Calculated properties

Th3Co2Sn7 [Cmmm] by Meep, on r²SCAN → wire-grid extinction ratio at 193 nm 17.7 dB, wire-grid transmittance at 193 nm 34 %
Pr4SnBi2 [I-42d], gap: HSE06, wavelength: 193, period: 100, width: 30, height: 150 by Meep, on r²SCAN+rVV10 → wire-grid extinction ratio at 193 nm 14.0 dB, wire-grid transmittance at 193 nm 30 %
Cu3W2O9 [Pnma] by Meep, on r²SCAN+U with the gap of HSE06 → wire-grid extinction ratio at 193 nm 12.0 dB, wire-grid transmittance at 193 nm 47 %
La2InN [Cmcm], gap: HSE06, wavelength: 193, period: 100, width: 30, height: 150 by Meep, on PBEsol → wire-grid extinction ratio at 193 nm 13.8 dB, wire-grid transmittance at 193 nm 25 %
ErCr4Al8 [I4/mmm] by Meep, on r²SCAN → wire-grid extinction ratio at 193 nm 17.5 dB, wire-grid transmittance at 193 nm 34 %
K2Te3O7 [P-1] by Meep, on r²SCAN with the gap of HSE06 → wire-grid extinction ratio at 193 nm 27.8 dB, wire-grid transmittance at 193 nm 32 %
CaF2-type CoSi2, gap: HSE06, wavelength: 193, period: 100, width: 30, height: 150 by Meep, on PBEsol → wire-grid extinction ratio at 193 nm 25.4 dB, wire-grid transmittance at 193 nm 43 %
In4SbTe3 [I4/mmm] by Meep, on r²SCAN → wire-grid extinction ratio at 193 nm 13.6 dB, wire-grid transmittance at 193 nm 26 %
Sc4Ag3Zn [P4/mmm], gap: HSE06, wavelength: 193, period: 100, width: 30, height: 150 by Meep, on PBEsol → wire-grid extinction ratio at 193 nm 21.1 dB, wire-grid transmittance at 193 nm 33 %
α-Cu3V2O8 [P-1] by Meep, on r²SCAN+U with the gap of HSE06 → wire-grid extinction ratio at 193 nm 31.7 dB, wire-grid transmittance at 193 nm 27 %
Gd3AsS2 [P-3m1], gap: HSE06, wavelength: 193, period: 100, width: 30, height: 150 by an index that was given by hand (remark: with an index that was given by hand) → wire-grid extinction ratio at 193 nm 18.8 dB, wire-grid transmittance at 193 nm 32 %, film's refractive index n at 193 nm 1.49, film's extinction coefficient k at 193 nm 2.40
Mn2V3O8 [P31c] by Meep, on r²SCAN+U with the gap of HSE06 → wire-grid extinction ratio at 193 nm 21.6 dB, wire-grid transmittance at 193 nm 35 %